Calculations on SnSiO4 (Cmmm) with DFT-r2SCAN yield a m_h* (harmonic average over directions) of 1.399 m₀. With SevenNet-l3i5 (machine-learned potential), we obtain for FeAgRb4F8 (C2/m, #12) (remark: not the ground state; without LO-TO splitting) a highest Γ-point phonon frequency of 485 1/cm. With DFT-PBE, we obtain for WHfO5 (Pmn21, #31) (+2% biaxial strain in the (010) plane) an a-axis lattice constant of 3.938 angstrom, a unit-cell edge length b of 3.906 angstrom, a lattice parameter c of 13.61 angstrom, a crystallographic density D_x of 7.015 g cm⁻³, a mean nearest-neighbour distance of 1.915 angstrom and a distance from hafnium to the closest atom in its first coordination shell of 1.977 angstrom. Calculations on WMo3S8 (P-6m2) with DFT (LDA) yield an electron effective mass of 0.56 m₀. Calculations on Al2LuScO6 (I-42m, #121) with DFT (LDA) yield a ΔE_f of -3.55 eV atom⁻¹. Calculations on NiCo3Si4 (R3, #146) (-3% uniaxial strain along [1-100]) with DFT-PBE yield a lattice parameter c of 7.793 angstrom, a crystallographic density D_x of 6.657 g cm⁻³, a mean nearest-neighbour distance of 2.305 angstrom, a distance from silicon to the closest atom in its first coordination shell of 2.271 angstrom, a longest center-to-vertex distance in the Si coordination polyhedron of 2.805 angstrom and a ⟨ε_⊥⟩ of 0.881 %. Calculations on Y2PbSnO6 (R-3) with HSEsol yield a calculated band gap of 4.32 eV. With SevenNet-l3i5 (machine-learned potential), we obtain for Al2LuLaO6 (Fm-3m, #225) (remark: without LO-TO splitting) a highest Γ-point phonon frequency of 793 1/cm.